DFT results

According to DFT-r2SCAN, CuNiS4 (#14) has a mass per unit volume of 4.43 g/cc, an energy relative to the most stable decomposition products of 7 meV atom⁻¹, an E_coh of 3.70 eV atom⁻¹ and a N(E_F) of 0.30 per eV per atom.

According to DFT-r2SCAN, Rh3InN (#221) (remark: the magnetic order is undecided) has a largest local moment of 0.16 μ_B, a μ_0M of 0.11 T, an absolute spin polarisation at the Fermi level of 3 % and an energetic preference for ferromagnetism over the lowest-lying alternative ordering of 2.2 meV per magnetic atom.

At the r2SCAN+rVV10 level, ordered Sr0.5Ca0.5O (#166) shows a magnetic moment of 0.00 μB per atom.

Experimentally, Al2O3 (χ) has a formation enthalpy of -397 kcal/mol (298 K). According to DFT-r2SCAN, CaIrO3-type Al2O3 (#63) has a formation energy of -3.02 eV atom⁻¹.

According to DFT-r2SCAN, NaLiTeO4 (#26) has an electronic part of the relative permittivity (ε_el) of 3.10, a frequency of the lowest-lying optic mode at the zone centre of 80 cm-1, a highest zone-centre phonon wavenumber with the longitudinal-optical (LO) correction of 803 cm-1, a wavenumber of the lowest infrared-active vibration of 166 cm-1 and a Δn(0) of 1.33.

In experiments on K3BAs2 (C2/c), the density is 2.468 g/cm³ (monoclinic, calculated from X-ray cell). At the r2SCAN+rVV10 level, K3BAs2 (#15) shows a mass per unit volume of 2.54 g/cc, an energy relative to the most stable decomposition products of -15 meV atom⁻¹ and an E_coh of 3.03 eV atom⁻¹.

According to linear response in r2SCAN, ordered Zr0.5Ti0.5Tc (#225) has a λ_ep of 0.45.

At the r2SCAN's bands fitted to HSE06's (with spin-orbit coupling) level, orthorhombic SiP2 (#62) (temperature: 300, bands: hse06, carriers: holes, doping: 19) shows a band gap used in the calculation (HSE06 with spin-orbit coupling) of 2.10 eV.